When CoO8P2SrZn (No. 2) is calculated with r2SCAN+U, the modulus of rigidity (G) is 42.9 GPa, the Young's modulus (Y) is 111 GPa, the Poisson's ratio (μ) is 0.29, the density is 4.32 g/cm^3, the inverse volume compressibility is 86.1 GPa and the universal anisotropy is 0.55. We ran DFT (r2SCAN) on BiMgF6 (bismuth magnesium fluoride) (No. 163) and found that its number of 6s electrons per bismuth atom in filled states is 1.5, its band center ε_6s − E_VBM of occupied Bi states is -7.86 eV, its number of 6p electrons per bismuth atom in filled states is 0.9, its band center ε_6p − E_VBM of occupied Bi states is -4.93 eV, its number of 2p electrons per fluorine atom in filled states is 5.6 and its band center ε_2p − E_VBM of occupied F states is -3.25 eV. When ZrPdZn (Immm) is calculated with DFT (r2SCAN), the reflectance at 450 nm is 56 %, the reflectance at 550 nm is 57 %, the reflectance at 633 nm is 61 % and the reflectance at 650 nm is 61 %. When YNiRuP2 (yttrium nickel ruthenium phosphide) (No. 119) is calculated with DFT (r2SCAN), the electric field gradient V_zz at Y is -2.20 ×10²¹ V/m², the asymmetry parameter of the electric field gradient at Y is 0.00, the electric field gradient V_zz at Ni is -0.74 ×10²¹ V/m², the asymmetry parameter of the electric field gradient at Ni is 0.00, the Ni quadrupolar coupling constant C_Q (absolute value) is 2.90 MHz and the highest Ni NQR frequency is 1.45 MHz.